Computed values

Crystal	Symmetry	Theory	Seebeck coefficient at 600 K and an electron concentration of 10²¹ cm⁻³ with a scattering rate proportional to the density of states [μV K⁻¹]	Seebeck coefficient α with DOS-proportional scattering at a p-type doping level of 10²¹ cm⁻³ and 600 K [μV K⁻¹]
realgar (As4S4)	No. 14	Boltzmann transport with scattering in proportion to the density of states (r2SCAN's bands fitted to HSE06's, with spin-orbit coupling)	-39	81